DFT results

Crystal  Symmetry  System  Method  Result  measured
CsRbSb2O5  P1  same cell size and shape as CsRbBi2O5  DD-r²SCANH  calculated minimum direct band gap 5.688 eV  -
fcc Ar  Fm-3m  -  HSE06+D3  calculated minimum direct band gap 10.18 eV; directional harmonic mean hole mass ⟨1/m$_{h}$*⟩⁻¹ 3.471 m_0; VRH shear modulus G 1.06 GPa; Hill Young's modulus E$_{H}$ 2.38 GPa; C11 1.86 GPa; C12 0.62 GPa  band gap = 14.2 eV (fcc), shear modulus = 1 GPa (solid, 76.8 K, Hill average of single-crystal elastic constants), Young's modulus = 2.6 GPa (solid, 76.8 K, Hill average of single-crystal elastic constants), C11 = 4.39 GPa (solid, single crystal, extrapolated to 0 K), C12 = 2.39 GPa (fcc, 10 K)